- Co3Nb, slab cut parallel to the (0001) plane, thickness ~14 Å, Ir replacing the outermost Co atoms: PBEsol (remark: doubtful: the result may have an error that comes from the set-up or the analysis) distance from a replaced site to the nearest atom of the rest of the film 2.547 Å